* C5 Ge1 Si4 (R3m), Sb_Si center (site 2 of 4), 1-in-16 replacement: DFT-PBE lattice constant a 3.152 angstrom, lattice parameter c 38.64 angstrom, average bond length at the dopant site (4 nearest neighbors) 2.086 angstrom, change in average atomic volume 2.320 %
* Al1 As2 Ga1 (Pmn2_1), (110)-oriented surface, 3.6 Å slab: HSE06@PBE ionization potential (IP) 5.3 eV